Computed values

GGA-PBEsol gives CsKNH5 in Cm, monoclinic an average nearest-neighbor distance around Cs (CN = 10) of 3.077 Å and an average nearest-neighbor distance around K (CN = 10) of 2.970 Å.